## a shorted capacitor of polar (Pca21) Hf0.5Zr0.5O2 (001) between Ta-ended TaN(111) electrodes, 8 cation planes thick, ordered alloy, rock-salt TaN strained to fit the film, abrupt single-domain model, polarization counted from cubic fluorite, with 1/2 F added for each outermost cation at its top interface, polarized toward the top interface
r2SCAN+rVV10 results
remark: not checked against measurements; an electrode reconstructed
fraction of the bulk out-of-plane polarization retained at the center of the film: 95 %

## metal-ferroelectric-metal stack of (001)-oriented P4mm PbTiO3 and Cr(001) electrodes at zero bias, 16 cation planes thick, ending in TiO2 below and PbO above, bcc Cr strained to fit the film, abrupt single-domain model, polarized toward the top interface
r2SCAN+rVV10 results
remark: not checked against measurements; carriers spilled into the film in r2SCAN+rVV10, so barriers and fields reflect a pinned band edge, not the interface
fraction of the bulk out-of-plane polarization retained at the center of the film: 94 %

## a shorted capacitor of polar (Pca21) Hf0.5Zr0.5O2 (001) between Mo(110) electrodes, 8 cation planes thick, ordered alloy, bcc Mo strained to fit the film, abrupt single-domain model, polarization counted from cubic fluorite, with Ru in place of the metal of the electrode's first plane at its top interface, polarized toward the top interface
r2SCAN+rVV10 results
remark: not checked against measurements; an electrode reconstructed
fraction of the bulk out-of-plane polarization retained at the center of the film: 114 %

## wurtzite-phase AlN (0001) layer between two grounded Ti-terminated TiN (111) contacts, 8 cation planes thick, rock-salt TiN strained to fit the film, abrupt single-domain model, with 1 N added for each outermost cation at its top interface, polarized toward the top interface
r2SCAN+rVV10 results
remark: not checked against measurements
fraction of the bulk out-of-plane polarization retained at the center of the film: 102 %

## a shorted capacitor of tetragonal (P4mm) BaTiO3 (001) on SrO-ended SrRuO3(001) and under SrO-ended SrMoO3(001), 17 cation planes thick, ending in TiO2, cubic perovskite SrRuO3 and cubic perovskite SrMoO3 strained to fit the film, abrupt single-domain model, polarized away from the top interface
r2SCAN+rVV10 results
remark: not checked against measurements; a band edge is near the Fermi level in r2SCAN+rVV10, so carriers may spill into the film
fraction of the bulk out-of-plane polarization retained at the center of the film: 92 %

## ferroelectric o-phase (Pca21) ZrO2 (001) layer between two grounded Ti-terminated TiN (111) contacts, 8 cation planes thick, rock-salt TiN strained to fit the film, abrupt single-domain model, polarization counted from cubic fluorite, with 1/2 H added for each outermost cation at its top interface, polarized away from the top interface
r2SCAN+rVV10 results
remark: not checked against measurements; a band edge is near the Fermi level in r2SCAN+rVV10, so carriers may spill into the film
fraction of the bulk out-of-plane polarization retained at the center of the film: 89 %